Calculated properties

HISS predicts that O vacancy decorated with 2 H atoms near the amorphous Al2O3/amorphous InGa3Zn2O8 interface (5.2 Å into the amorphous Al2O3 from interface 1) (remark: one site in one model; a lower structure may be missing; not checked against measurements) has a binding energy of 2 H relative to free atoms (positive = bound), in charge state +2 before and after of 5.97 eV and an Eb relative to 2 free H atoms (positive if bound), EF at the CBM of a-InGa3Zn2O8 of 5.97 eV. DFT-r2SCAN predicts that O vacancy decorated with 2 H atoms near the amorphous HfO2/amorphous In2O3 interface (1.3 Å into the amorphous In2O3 from interface 1) (remark: one site in one model; a nearby site is lower; a lower state of another sort isn't counted; a lower structure may be missing; the passivant doesn't stay bonded at the defect; not checked against measurements) has a −ΔE for the capture of 2 free H atoms, EF at the VBM of a-In2O3 of 8.14 eV, an energy required to remove 2 H as free atoms, with EF at the mid-gap of amorphous In2O3 of 7.02 eV and an Eb relative to 2 free H atoms (positive if bound), EF at the CBM of a-In2O3 of 5.89 eV. HISS predicts that O vacancy decorated with 2 H atoms near the amorphous Al2O3/amorphous InGaZnO4 interface (2.0 Å into the amorphous Al2O3 from interface 1) (remark: one site in one model; a lower structure may be missing; the passivant doesn't stay bonded at the defect; includes a wider rearrangement of the stack; an unsure charge correction; its depth differs with its charge; not checked against measurements) has a −ΔE for the capture of 2 free H atoms, EF at the VBM of a-InGaZnO4 of 11.43 eV and an energy required to remove 2 H as free atoms, with EF at the mid-gap of amorphous InGaZnO4 of 7.88 eV. DFT-r2SCAN gives an O vacancy with added 2 H near the interface of Al2O3 on Si(001) (0.2 Å into the amorphous Al2O3 from interface 1, the upper (001) face of Si against Al2O3) (remark: one site in one model; not checked against measurements) a binding energy of 2 H relative to free atoms (positive = bound), in charge state 0 before and after of 5.05 eV, a binding energy (positive if bound) relative to 2 free H atoms (Fermi level at the VBM of Si) of 5.05 eV, a binding energy (positive if bound) relative to 2 free H atoms (Fermi level at mid-gap of Si) of 5.05 eV and a binding energy (positive if bound) relative to 2 free H atoms (Fermi level at the CBM of Si) of 5.05 eV. HISS predicts that O vacancy decorated with 2 H atoms near the amorphous Al2O3/amorphous InGaZn4O7 interface (5.2 Å into the amorphous Al2O3 from interface 1) (remark: one site in one model; a nearby site is lower; a lower state of another sort isn't counted; includes a wider rearrangement of the stack; a lower structure may be missing; the passivant doesn't stay bonded at the defect; an unsure charge correction; not checked against measurements) has a −ΔE for the capture of 2 free H atoms, EF at the VBM of a-InGaZn4O7 of 10.55 eV and an energy required to remove 2 H as free atoms, with EF at the mid-gap of amorphous InGaZn4O7 of 7.16 eV. DFT-HSE06 gives O vacancy decorated with 2 H atoms near the amorphous Al2O3/amorphous In3GaZn2O8 interface (0.4 Å into the amorphous In3GaZn2O8 from interface 1) (remark: one site in one model; not checked against measurements) a binding energy of 2 H relative to free atoms (positive = bound), in charge state 0 before and after of 5.27 eV. DFT-r2SCAN predicts that a regular C-C bond with added 2 H near the interface of SiO2 on the polar faces of 4H-SiC (model 4) (1.1 Å into the 4H-SiC from interface 1, the Si face, (0001), of 4H-SiC against SiO2) (remark: one site in one model; not checked against measurements) has a binding energy of 2 H relative to free atoms (positive = bound), in charge state -1 before and after of 4.57 eV. DFT-HSE06 gives a regular Si-Si bond with added 2 H near the interface of SiO2 on Si(001) (model 2) (1.9 Å into the Si from interface 1) (remark: one site in one model; not checked against measurements) a binding energy of 2 H relative to free atoms (positive = bound), in charge state +2 before and after of 4.59 eV and a binding energy of 2 H relative to free atoms (positive = bound), in charge state +1 before and after of 4.19 eV. HISS predicts that a near-interface Ga vacancy with 2 added H in an amorphous SiO2/amorphous InGaZnO4 stack (2.6 Å into the amorphous InGaZnO4 from interface 1) (remark: one site in one model; includes a wider rearrangement of the stack; not checked against measurements) has a binding energy of 2 H relative to free atoms (positive = bound), in charge state +1 before and after of 10.46 eV, a binding energy of 2 H relative to free atoms (positive = bound), in charge state -1 before and after of 9.76 eV, an energy required to remove 2 H as free atoms, with EF at the mid-gap of amorphous InGaZnO4 of 9.83 eV and an Eb relative to 2 free H atoms (positive if bound), EF at the CBM of a-InGaZnO4 of 6.97 eV. HISS predicts that an O vacancy with added 2 H near the interface of HfO2/SiO2 on Si0.75Ge0.25(001) strained to Si (0.1 Å into the amorphous SiO2 from interface 1, the upper (001) face of Si0.75Ge0.25 against SiO2) (remark: one site in one model; not checked against measurements) has a binding energy of 2 H relative to free atoms (positive = bound), in charge state 0 before and after of 4.80 eV, a binding energy (positive if bound) relative to 2 free H atoms (Fermi level at the VBM of Si0.75Ge0.25) of 4.80 eV, a binding energy (positive if bound) relative to 2 free H atoms (Fermi level at mid-gap of Si0.75Ge0.25) of 4.80 eV and a binding energy (positive if bound) relative to 2 free H atoms (Fermi level at the CBM of Si0.75Ge0.25) of 4.80 eV. DFT-r2SCAN predicts that O vacancy decorated with 2 H atoms near the amorphous HfO2/amorphous InGaZn4O7 interface (1.0 Å into the amorphous HfO2 from interface 1) (remark: one site in one model; not checked against measurements) has a binding energy of 2 H relative to free atoms (positive = bound), in charge state 0 before and after of 5.77 eV. DFT-r2SCAN gives a regular As-As bond with added 2 H near the interface of Al2O3 on As-terminated In0.5Ga0.5As(001) (1.2 Å into the In0.5Ga0.5As from interface 1, the upper As-terminated (001) face of In0.5Ga0.5As against Al2O3) (remark: one site in one model; not checked against measurements) a binding energy of 2 H relative to free atoms (positive = bound), in charge state +1 before and after of 4.55 eV, a binding energy of 2 H relative to free atoms (positive = bound), in charge state 0 before and after of 4.42 eV and a binding energy (positive if bound) relative to 2 free H atoms (Fermi level at the CBM of In0.5Ga0.5As) of 4.42 eV.